First-principles data

- MgCo$_4$Ge$_6$ (001) surface (I$\bar{4}$2m), 12.9 Å film: r2SCAN vacuum work function 5.0 eV
- Gd7RuI12 (R-3): PBEsol E$_{form}$ -1.5 eV per atom
- WPd$_3$ (100) surface (Pmmn), 9.0 Å film: r2SCAN+SOC DOS near E$_F$ (about ±0.2 eV) 0.772 states/eV per atom
- Ca5Au4In (P4/mmm), (110) surface, 10.1 Å film: PBEsol DOS near E$_F$ (about ±0.2 eV) 0.647 states/eV per atom
- ordered Cd$_{0.8}$Zn$_{0.2}$Te (I$\bar{4}$): r2SCAN lattice parameter a 10.22 angstrom, c 6.472 angstrom
- AlB2-type MgB$_2$ (10$\bar{1}$1) surface (P6/mmm), 8.5 Å film: r2SCAN DOS near E$_F$ (about ±0.2 eV) 0.234 states/eV per atom
- Sr$_3$Sc$_4$O$_9$ (R3), point defect Cd$_{Sc}$ (site 2 of 4), 1 in 8: HSE06 (remark: doubtful: it includes the strain energy of another functional's geometry) energy of substitution 8.8 eV
- Al$_6$AsP$_5$ (Cm): PBEsol one-third of the trace of the high-frequency dielectric tensor 8.519, static refractive index n(0) averaged over directions 2.919
- Hf6PtIn2 (P-62m), neutral B interstitial, 27-atom cell: PBEsol DOS near E$_F$ (about ±0.4 eV) 0.829 states/eV per atom
- CaYSe$_2$ (P4/mmm), point defect Pb$_{Ca}$, 1 in 8: PET-MAD-S 1.6 (machine-learned potential) energy of substitution 3.6 eV
- InSnSb (P6$_3$mc): PBEsol lowest optical phonon frequency at Γ (imaginary shown as negative) 48.65 cm⁻¹
- TiRuPtAl (110) surface (P4mm), 8.9 Å film: r2SCAN+D3(BJ) DOS near E$_F$ (about ±0.2 eV) 0.299 states/eV per atom
- Y$_4$ZrN$_5$ (I4/m), neutral point defect V$_{Y}$, 30-atom cell: MS-PBEl DOS near E$_F$ (about ±0.4 eV) 0.022 states/eV per atom
- ordered Zr$_2$N$_2$Te$_{0.25}$Se$_{0.75}$ (Imm2): r2SCAN calculated electronic band gap 0.2 eV
- CoNi$_2$Cu (P4/mmm), point defect Mn$_{Cu}$, 1 in 8: PBEsol DOS near E$_F$ (about ±0.4 eV) 0.962 states/eV per atom, spin polarisation in the vicinity of the Fermi level -51.85 %, total spin magnetic moment of the cell 25.43 μ_B, maximum site-projected spin moment 3.189 μ_B
- rock-salt CaO, point defect Cd$_{Ca}$, 1 in 16: GW (G₀W₀@PBEsol) calculated largest E$_g$ near the Fermi energy 5.350 eV, calculated highest occupied to lowest unoccupied eigenvalue gap 5.350 eV; vs experimental value: undoped CaO (Fm-3m): band gap = 7.0 eV